Calculated properties

r²SCAN predicts that the (001) surface plane of Ac5RuS4 (space group I4/m, No. 87) has a ΔE_ads of undissociated N2 at the r²SCAN level of -1.53 eV.